DFT results

Q: What does PBEsol+U give for spinel MnGa₂O₄?
A: The mean electron mass is 0.27 electron masses.

Q: What does PBE give for NaAuC2N2 (R-3)?
A: The volume is 18.5 Å³ per atom.

Q: What does r²SCAN give for tetragonal AgInS₂ (biaxially strained by -1% in the (110) plane)?
A: The calculated smallest direct gap is 0.828 eV.
When unstrained AgInS2 (chalcopyrite, I-42d) is measured, the band gap is 1.9 eV (direct, at unspecified low temperature, electroreflectance).

Task: estimate the PBEsol result for Y₂ScGaAlN₅ (Cm, no. 8) (+1.5% axial strain in the [100] direction).
Answer: lattice constant a 10.56 Å, lattice constant b 3.190 Å, lattice constant c 7.928 Å, density 5.476 g/cm³, mean distance to the nearest neighbour 2.107 Å and shortest distance from Ga to its first shell of neighbours 1.965 Å

Task: estimate the PBE+D3(BJ) result for Ge₂SiN₄ (Pm, no. 6).
Answer: calculated band gap 3.18 eV

Q: What does r²SCAN give for In₅Ga₃P₃Sb₅ (Pm, no. 6) (biaxially strained by +2.4% in the (100) plane)?
A: The longest distance from In to its first shell of neighbours is 2.847 Å and the strain normal to the (100) plane is -2.064 %.

Task: estimate the PBE result for ordered Ge₀.₆₂₅Si₀.₃₇₅ (P3m1, no. 156) (biaxially strained by +1% in the (0001) plane).
Answer: strain normal to the (0001) plane -0.302 %

Q: What does PBEsol give for InGa₅Sb₆ (Cm, no. 8)?
A: The energy of formation is -0.09 eV per atom.

Q: What does LDA give for high quartz (SiO₂) (+1.5% axial strain in the [11̄00] direction)?
A: The mean electron mass is 0.53 electron masses.
As measured, SiO2 (amorphous) has an electron mass of 0.5 m_e (film, tunnelling effective mass, thermally grown thin oxide, Fowler-Nordheim tunnelling).

Q: What does LAK give for ScTiTaO₆ (P4₂nm, no. 102) (remark: doubtful: it includes the strain energy of another functional's geometry)?
A: The energy of formation is -3.51 eV per atom.

Task: estimate the PBE result for NaLaZr₂O₆ (I4̄2m, no. 121) (+3% biaxial strain parallel to (001), zero out-of-plane strain) (remark: doubtful).
Answer: mean electron mass 2.48 electron masses

Task: estimate the HSE06@PBE result for ordered Sn₀.₈₇₅Ge₀.₁₂₅O (Cm, no. 8).
Answer: calculated band gap 2.12 eV

Q: What does SevenNet-l3i5 (machine-learned potential) give for PbRuO₃Te (Amm2, no. 38)?
A: The volume is 19.4 Å³ per atom.

Q: What does PBE give for SnGe₂Te₃ (P3̄m1, no. 164)?
A: The calculated smallest direct gap is 0.291 eV.

Task: estimate the PBE result for AuAgSn2 (P-3m1).
Answer: density of states within about 0.2 eV of the Fermi level 0.387 states/eV per atom and mean Fermi velocity 9.990 10⁵ m/s

Q: What does PBEsol give for A-La₂O₃?
A: The static permittivity is 26.1.
In the lab, La2O3 (P-3m1) shows a static permittivity of 30 (approximate value).

Q: What does PBEsol+D3(BJ) give for LiCuF2 (P4/mmm) (remark: doubtful: it relaxed to a cell whose proportions differ from the given one's by over 8%)?
A: The volume is 10.0 Å³ per atom.

Task: estimate the PBEsol result for GeScInSe₄ (I4̄m2, no. 119) (remark: doubtful).
Answer: density of states within about 0.2 eV of the Fermi level 0.213 states/eV per atom

Q: What does WC give for YCrGe₃ (P6₃/mmc, no. 194) (NSP calculation) (remark: doubtful: it includes the strain energy of another functional's geometry)?
A: The energy relative to the ferromagnetic start is 143.5 meV per Cr atom.

Q: What does PET-MAD-S 1.6 (machine-learned potential) give for W₂MoO₉ (Cmmm, no. 65)?
A: The bulk modulus is 167 GPa.

Q: What does LDA give for ordered Zr₀.₅Ti₀.₅O₂ (Cmmm, no. 65) (biaxially strained by +1.6% in the (100) plane)?
A: The energy relative to the unstrained cell is 9.700 meV/atom and the mean in-plane stress, positive in tension is 8.379 GPa.

Q: What does PBE give for B2 MnPd (Pm3̄m, no. 221) (remark: not the ground state)?
A: The density of states within about 0.2 eV of the Fermi level is 0.544 states/eV per atom, the mean Fermi velocity is 6.192 10⁵ m/s, the spin polarisation near the Fermi level is -39.24 % and the largest spin moment on one atom is 3.873 μB.
Measurements on MnPd (CuAuI type, P4/mmm) find an ordered moment of 4.4 μB (for Mn, 298 K, neutron diffraction).

Task: estimate the PBEsol result for NbBGe₂ (P3m1, no. 156) (same cell size and shape as VBGe₂).
Answer: lowest optical phonon at the zone centre (negative if imaginary) 164.3 cm⁻¹

Task: estimate the CHGNet 0.3.0+D3(BJ) (machine-learned potential) result for Al₂Te₃ (R3, no. 146).
Answer: volume 30.4 Å³ per atom